Simulation summary

| Compound | Symmetry | Case | Method | Remark | Result | experimental value |
|---|---|---|---|---|---|---|
| Al$_{4}$SrO$_{7}$ | C2/c, No. 15 | -2% [010] uniaxial strain | HSE06 | - | theoretical smallest direct gap 5.662 eV | Al4SrO7 (C2/c): optical gap = 5.11 eV (powder, doped with 15% Dy3+, combustion synthesis, UV absorption) |
| NaCl-type MgSe | - | - | PBEsol | without LO-TO splitting | highest-frequency Γ mode without LO–TO splitting 194 cm⁻¹ | - |
| NiPdF$_{6}$ | R-3, No. 148 | +0.75% [0001]/[11-20] shear strain | r²SCANh | - | magnetization M 0.25 μ_B/atom | unstrained NiPdF6 (LiSbF6 type, R-3): saturation moment per atom = 0.177 μB (4.2 K, magnetization vs 1/H) |
| CaSr$_{2}$BaSe$_{4}$ | P2/m, No. 10 | -2% [100] uniaxial strain | r²SCAN | without LO-TO splitting | highest-frequency Γ mode without LO–TO splitting 188 cm⁻¹ | - |